When an N atom (in a molecule with no bond to the surface; bonded to 2 C and Si; accepting an H bond from O; one of 2 alike) of intact adsorbed SiH2(NEt2)2 on α-cristobalite SiO₂(101) surface with 4.9 single silanol groups per nm² (surface coverage 0.61 nm⁻²) is calculated with PBEsol ΔSCF on r2SCAN+rVV10 geometries (remark: not checked against measurements), the core-level N 1s binding-energy shift (relative to N bonded to 2 C and Si in gaseous SiH2(NEt2)2) is 0.66 eV.